Q: What does PBE give for a sheet of ordered PbSe0.5S0.5 (remark: doubtful: the cell and its end members may not have kept one structure)?
A: The energy of mixing from PbSe and PbS as such sheets is 0.778 meV/atom.

Q: What does LDA give for a sheet of ordered PbSe0.25S0.75 (remark: doubtful: it includes the strain energy of another functional's geometry)?
A: The energy of mixing from PbSe and PbS as such sheets is 8.343 meV/atom.